Computed values

WMo6 (space group No. 139) by HISS => DOS near E_F (about ±0.2 eV) 0.356 states/eV per atom
La2Sc2Sb2P (space group I4/mmm), (100) surface, 4.8 Å film by r²SCAN => γ_surf 0.80 J m-2
FeCo11 (space group C2) by r²SCAN => DOS near E_F (about ±0.4 eV) 0.869 states/eV per atom, spin polarization around the Fermi energy -69.50 %, largest local magnetic moment (spin contribution) 2.832 μB
Ca3SnSe4 (space group No. 123) by SCAN+rVV10 (remark: doubtful: it includes the strain energy of another functional's geometry) => E_form -1.81 eV per atom
TaCoNiSi3(11-20) surface (space group No. 160), 7.7 Å slab by HSE12s => vacuum work function 4.54 eV
LuZnSn2(100) surface (space group No. 129), 8.5 Å slab by r²SCAN => vacuum work function 4.01 eV
RbLuO2(11-20) surface (space group No. 194), 8.5 Å slab by vdW-DF-C09 (remark: doubtful: it includes the strain energy of another functional's geometry) => γ_surf 1.26 J m-2
BaCaIr2N2 (space group No. 115), neutral Ir self-interstitial (Ir(i)), vs. pure elements, 24 atoms/cell by r²SCAN (remark: doubtful) => formation enthalpy 3.45 eV
V11Cr(010) surface (space group No. 65), 12.5 Å slab by r²SCAN => ⟨d_NN⟩ 2.490 Å, distance between the top and bottom atomic planes of the slab 10.35 Å, closest atom–atom distance 2.429 Å
tetragonal scheelite BiVO4 (space group I41/a), As substituting for V, 1 in 4 by GGA-PBEsol => unit-cell edge length a 5.104 Å, cell parameter along the c axis 11.59 Å, average bond length at the dopant site (4 nearest neighbors) 1.711 Å, ΔV_atom/V_atom 0.024 %
PdTeI (space group P42/mmc), Cu substituting for Pd, 1 in 8 by GGA-PBEsol => DOS near E_F (about ±0.4 eV) 0.489 states/eV per atom
D022 vanadium trialuminide, substitutional Ce impurity at the vanadium site (Ce(V)), 1 of 9 replaced by GGA-PBEsol => DOS near E_F (about ±0.4 eV) 0.655 states/eV per atom, spin polarization around the Fermi energy 9.90 %
CaRuCuSi2, slab model of the (100) surface, ca. 8 Å thick by HSE12s => DOS near E_F (about ±0.2 eV) 0.451 states/eV per atom
SrMgSn (space group Pnma), (001) surface, 8.7 Å film by GGA-PBEsol => γ_surf 0.75 J m-2
W5Mo3 (space group R32), (10-10) surface, 10.2 Å film by vdW-DF2 => vacuum work function 4.68 eV
Cr4SbSe8 (space group R-3m) by r²SCAN => unit-cell edge length a 7.279 Å, cell parameter along the c axis 19.75 Å
MgSc2MnO6 (space group R-3), (11-20) surface, 5.3 Å film by r²SCAN+rVV10 => electron affinity (EA) 4.59 eV
TaRu3Co2Al4(010) surface (space group No. 38), 8.4 Å slab by HSE06 => calculated band gap 0.00 eV
Ba2Sr8Mg (space group C2/m), (100) surface, 8.3 Å film by HSE06 => calculated band gap 0.00 eV
Hf5Pt3 (space group P63/mcm), neutral Hf interstitial, 32-atom cell by r²SCAN (remark: doubtful: the result may have an error that comes from the set-up or the analysis) => maximum atomic displacement in the host lattice 1.927 Å
yttrium scandate (YScO3) (space group No. 148), (10-11) facet, 4.5 Å slab by HSE06 => calculated band gap 3.70 eV; vs experiment: YScO3 (amorphous): band gap 6.0 eV (film)
Y3TaO7 (space group No. 63), substitutional La impurity at the Y site (La(Y)) (8-fold site), 1 of 12 replaced by HSE06 => calculated widest DOS gap near the Fermi level E_F 5.241 eV, calculated energy gap between occupied and unoccupied states 5.241 eV
Nb6Mn5Ru(001) surface (space group No. 71), 12.9 Å slab by HISS => vacuum work function 4.59 eV
W4NbMoGe4Si8 (space group No. 38) by rSCAN => E_form -0.20 eV per atom